- c-BN, carbon-vacancy pair (CN–VB), charge -2, C3v symmetry, atom: the defect's C, with 3 B as neighbours: HSE06 at r2SCAN's lattice single-atom (Einstein) wavenumber (stiffest axis, with all other atoms held) 977 cm-1
- alpha-Al2O3, beryllium-for-aluminum substitution (BeAl), charge -1, C3 symmetry, atom: the defect's Be, with 3 O as neighbours: HSE06 at r2SCAN's lattice single-atom (Einstein) wavenumber (stiffest axis, with all other atoms held) 715 cm-1
- 4H-SiC, oxygen-sulfur pair (OC–SC), 4H polytype, charge 0, C1 symmetry, atom: the defect's O, with 2 Si as neighbours: r²SCAN (remark: the structure may be metastable in r2SCAN) single-atom (Einstein) wavenumber (stiffest axis, with all other atoms held) 897 cm-1, single-atom (Einstein) wavenumber (middle axis, with all other atoms held) 407 cm-1, single-atom (Einstein) wavenumber (softest axis, with all other atoms held) 270 cm-1
- diamond-cubic Ge, tin-fluorine pair (Sn_Ge–F_i), at the measured lattice, charge +1, C1 but nearly Cs symmetry, atom: the defect's F, with 1 Ge and 1 Sn as neighbours: r²SCAN single-atom (Einstein) wavenumber (stiffest axis, with all other atoms held) 498 cm-1, single-atom (Einstein) wavenumber (middle axis, with all other atoms held) 226 cm-1, single-atom (Einstein) wavenumber (softest axis, with all other atoms held) 101 cm-1